Calculated properties

We ran HSE06-D3(BJ)//r²SCAN+rVV10 on the etch step (*O)2Si(OH)2 + HF(g) → (*O)SiF(OH)2 + *OH (HF breaking the Si-O back bond; once the site has reacted with 1 H2O) on α-cristobalite SiO2(101) with 4.9 single silanols per nm² (1.63 nm² cell) (remark: r2SCAN+rVV10 missed its lab check on barriers) and found that its Ea (from the adsorbed state) is 1.45 eV, its E(TS) − E(separated reactants) is 0.81 eV and its backward barrier is 1.17 eV.

When the reaction BCl3(g) → BCl2* + Cl* (dissociative adsorption) at two bonded surface atoms (bare Si and bare Si) on otherwise H-covered Si(110) (1.25 nm² cell) is calculated with HSE06-D3(BJ)//r²SCAN+rVV10 with a ωB97M-V cluster correction (remark: r2SCAN+rVV10 missed its lab check on barriers; a barrierless path may exist), the Ea from the adsorbed state is 0.06 eV, the apparent activation energy (TS relative to the separated reactants) is -0.40 eV, the reverse activation barrier Ea(rev) is 2.02 eV and the overall barrier height, largest energy difference between any state and a later, higher one is 0.06 eV.